Computed values

[hybrid DFT (HSE06)] Sr2AuN (R-3m): theoretical lowest direct band-gap energy E_dir = 1.361 eV
[r²SCAN+D3(BJ)] hcp Au (P63/mmc, hexagonal), uniaxially strained by +0.5% along [11-20]: DOS near E_F (about ±0.2 eV) = 0.277 states/eV per atom, ⟨v_F⟩ = 13.98 10⁵ m/s
[optB86b-vdW] cooperite (PtS), (110)-plane biaxial strain: -2.4%, cell clamped out of plane (remark: without LO-TO splitting): highest Γ-point phonon frequency = 505 cm^-1
[DFT (PBEsol)] Zr2AuCd (P4mm, tetragonal): E_form = -0.33 eV/atom